Simulation summary

Within HSE06 + SOC, holes in Y2ZrO5 in Pnma is found to have a (PF/τ)_max (300 K) of 9.7 ×10¹⁰ W/(m K² s), a (PF/τ)_max (600 K) of 24 ×10¹⁰ W/(m K² s) and a (PF/τ)_max (900 K) of 30 ×10¹⁰ W/(m K² s).
PdFeZr2Sb2 in I-42d (at 300 K) was studied in DFT (r2SCAN), where its lattice thermal conductivity (kL) equals 10 W/(m K), its phonon thermal conductivity of the isotopically pure crystal equals 10 W/(m K), its κL at 100 nm grain size equals 6.1 W/(m K), its lattice thermal diffusivity equals 5.1 mm²/s, its heat capacity at constant volume (Cv) equals 1.95 MJ/(m³ K) and its anharmonic phonon line width in % of frequency (heat-capacity-weighted average) equals 0.56.